At the r2SCAN meta-GGA level, hexagonal DyCuPb (space group P6_3/mmc, hexagonal) shows a bulk modulus of 77 GPa.
At the r2SCAN meta-GGA level, trigonal Mg2Hf4CN (space group P-3m1, trigonal) shows a permittivity at 633 nm (ε1) of -3.0 and a permittivity at 633 nm (ε2) of 16.
According to r2SCAN meta-GGA, orthorhombic Ni4GaB (space group Immm, orthorhombic) has a mean Bader charge (Ni) of -0.06 e, a mean Bader charge (Ga) of 0.38 e and a mean Bader charge (B) of -0.15 e.
At the r2SCAN+rVV10 level, rhombohedral copper gallium telluride (space group R3m, rhombohedral) shows an elastic constant (C11) of 86.7 GPa, an elastic constant (C12) of 47.9 GPa, an elastic constant (C13) of 31.0 GPa, an elastic constant (C33) of 105 GPa, an elastic constant (C44) of 22.0 GPa and an elastic constant (C14) of -6.6 GPa.
According to r2SCAN meta-GGA, tetragonal Mg2ZnGa (space group P4/mmm, tetragonal) has a volume of 17.9 Å³ per atom.
At the r2SCAN+rVV10 level, orthorhombic MnInSn2Se5 (space group Cmc2_1, orthorhombic) shows a mean Bader charge (Mn) of 1.15 e, a mean Bader charge (In) of 1.11 e, a mean Bader charge (Sn) of 0.94 e and a mean Bader charge (Se) of -0.83 e.
At the r2SCAN meta-GGA level, monoclinic K2Ni2NpSe4 (space group C2/m, monoclinic) shows a formation energy of -1.17 eV per atom.
According to r2SCAN meta-GGA, Sr2NiPd3Sb4 (space group P-4m2) has an interband ε2 (3 eV) of 6.6 and an interband ε2 (5 eV) of 8.4.